Computed values

(NF3)(CF4) [P21/m]; r²SCAN+rVV10; theoretical density 2.27 g cm⁻³; formation energy with respect to competing phases 5 meV per atom; cohesive energy 3.42 eV per atom
Bi2GaCsSb2 [Pnma, #62]; r²SCAN+rVV10; theoretical density 6.56 g cm⁻³; formation energy with respect to competing phases -13 meV per atom; cohesive energy 2.72 eV per atom
Mn5Cd4Te9 [I-4m2, #119]; r²SCAN+rVV10; theoretical density 5.32 g cm⁻³; cohesive energy 3.04 eV per atom
GaAl4As5 [R3m]; r2SCAN meta-GGA; theoretical density 4.01 g cm⁻³; formation energy with respect to competing phases 1 meV per atom; cohesive energy 3.75 eV per atom